{"formula": "θ-TaN", "sg": "P-6m2", "case": "neutral Ta vacancy, 36-atom cell, Ta-rich", "xc": "BLYP", "remark": "doubtful: it includes the strain energy of another functional's geometry", "E_form [eV]": 2.24}
{"formula": "AlAsGaSb(11-20) slab", "sg": "P3m1", "case": "d_slab = 4.2 Å", "xc": "PBEsol", "remark": "doubtful", "shortest interatomic distance [Å]": 2.411}
{"formula": "AlB2GaN4(11-20) slab", "sg": "P3m1", "case": "d_slab = 5.8 Å", "xc": "PET-MAD-S 1.6 (machine-learned potential)", "γ_surf [J/m2]": 0.41}
{"formula": "CoTi5", "sg": "R-3m", "xc": "PBE", "ΔHf [eV/atom]": -0.10}